* S–V pair (neutral atoms, isolated), lowest state found, impact parameter b = 0, vs. Ecm: scalar-relativistic ωB97M-V (remark: not checked against measurements) minimum approach distance at an energy of 1 eV 1.570 Å, minimum approach distance at an energy of 3 eV 1.509 Å, minimum approach distance at an energy of 10 eV 1.371 Å, minimum approach distance at an energy of 30 eV 1.173 Å, minimum approach distance at an energy of 100 eV 0.915 Å, minimum approach distance at an energy of 300 eV 0.697 Å